- Cu2PbGeO4 (space group P-3m1): DFT (PBE) formation energy -0.73 eV atom⁻¹
- orthorhombic Pb2ZrSnO6 (space group Pmm2): MS2 (remark: doubtful: it includes the strain energy of another functional's geometry) formation energy -2.14 eV atom⁻¹
- monoclinic Cd3CuO4 (space group C2/m): DFT (PBE) formation energy -0.78 eV atom⁻¹
- rhombohedral Y3Sc4N7 (space group R-3m), R-3m configuration, 14% heteroatomic pairs: DFT (PBEsol) formation energy -1.92 eV atom⁻¹
- orthorhombic Au2GaSb (space group Pmn2_1): MS2 (remark: doubtful: it includes the strain energy of another functional's geometry) formation energy -0.10 eV atom⁻¹
- monoclinic ordered Ta0.5Nb0.5P (space group Cc): PET-MAD-S 1.6+D3(BJ) (machine-learned potential) formation energy -1.11 eV atom⁻¹
- cubic ZrGe (space group Fm-3m): r2SCAN meta-GGA formation energy -0.85 eV atom⁻¹
- rhombohedral PbHgAsBr (space group R3m): DFT (PBEsol) formation energy -0.15 eV atom⁻¹